Formula & Space group & System & Method & Remark & E_surf [J m⁻²] \\
\hline
L10 CoNi(110) & P4/mmm & slab thickness = 5.1 Å & LDA & doubtful: it includes the strain energy of another functional's geometry & 3.13 \\
ScAlGaN₃(010) & C2/c & slab thickness = 4.6 Å & PET-OMAD-S (machine-learned potential) & - & 2.10 \\
β-RuP4 & P-1 & (001) surface, 18.6 Å film & MACE-MPA-0 (machine-learned potential) & - & 1.24 \\
Ca₂P(101̄1) & R3̄m & slab thickness = 14.2 Å & LDA & doubtful: it includes the strain energy of another functional's geometry & 0.61 \\
PbZnS2 & R3m & (11-20) surface, 5.8 Å film & PET-MAD-S 1.6 (machine-learned potential) & - & 0.37 \\
YAlInN₃(112̄0) & P3m1 & slab thickness = 9.7 Å & PET-OMAD-S (machine-learned potential) & - & 1.65 \\
In₂PSb(112̄0) & P3m1 & slab thickness = 4.4 Å & PBE & - & 0.28 \\
Cd₂AsBr(112̄0) & P3m1 & slab thickness = 6.2 Å & PBEsol & - & 0.40 \\
gold(III) oxide(010) & Fdd2 & slab thickness = 6.4 Å & PBE & doubtful: it includes the strain energy of another functional's geometry & 1.10 \\
SbVSe₄(110) & Imma & slab thickness = 5.2 Å & PBE & doubtful: it includes the strain energy of another functional's geometry & 0.17 \\
Fe2Co & Fmmm & (010) surface, 4.0 Å film & PBEsol & - & 2.68 \\
In₃Ga₂Sb₅(100) & C2 & slab thickness = 20.1 Å & PBE & doubtful: it includes the strain energy of another functional's geometry & 0.50 \\
Cd₂SSe(110) & P4/mmm & slab thickness = 5.5 Å & r²SCAN+rVV10 & doubtful: it includes the strain energy of another functional's geometry & 0.43 \\
PdNiGe(100) & Pmn2₁ & slab thickness = 7.8 Å & PBEsol & - & 1.49 \\
InCu3O2 & R-3m & (0001) surface, 9.7 Å film & PBEsol & - & 0.18 \\
Pd2GeSi & Pmn21 & (100) surface, 6.9 Å film & PBE & doubtful: it includes the strain energy of another functional's geometry & 1.23 \\
GaAl₂PAs₂(010) & Imm2 & slab thickness = 18.0 Å & SCAN & doubtful: it includes the strain energy of another functional's geometry & 0.90 \\
CaFeCoAs₂(100) & I4̄m2 & slab thickness = 5.8 Å & MACE-MPA-0 (machine-learned potential) & doubtful: the cell's symmetry or starting geometry may have kept it from a lower structure & 1.23 \\
IrPtO₄(100) & P4̄2₁m & slab thickness = 9.1 Å & SevenNet-0 (machine-learned potential) & - & 0.91 \\
TaNbAs₂(010) & Imm2 & slab thickness = 5.2 Å & PBEsol & - & 2.61 \\
KInS2 & I-42d & (110) surface, 7.6 Å film & PET-OMAD-S (machine-learned potential) & - & 0.37 \\
PtPb₄(001) & Ccce & slab thickness = 6.7 Å & PET-OMAD-S (machine-learned potential) & - & 0.57 \\
bismuth antimonide(112̄0) & R3m & slab thickness = 4.5 Å & LAK & doubtful: it includes the strain energy of another functional's geometry & 0.20 \\
B2AsSb & R3m & (11-20) surface, 8.9 Å film & LDA & doubtful: it includes the strain energy of another functional's geometry & 1.51 \\